Simulation summary

amorphous InGaZnO4 of low density (5.24 g/cm³), In atom (neighbours O at 2.10, 2.14, 2.15 and 2.24 Å; nearest metal Zn at 3.09 Å; 2.32 Å from the defect) with the most spin in its sphere at an O vacancy (charge +1; the missing O was bonded to 1 In, 1 Ga and 1 Zn; nearest metals In at 2.3 Å, Zn at 2.6 Å, Zn at 2.8 Å, Ga at 2.9 Å and In at 3.1 Å); HSE06 on r2SCAN geometries (remark: a learned potential made the glass; it may ionize in a larger cell; this form is never the stable one in HSE06); net s spin on the atom (in its PAW sphere): 0.204 electrons; net p spin on the atom (in its PAW sphere): 0.068 electrons; net d spin on the atom (in its PAW sphere): 0.004 electrons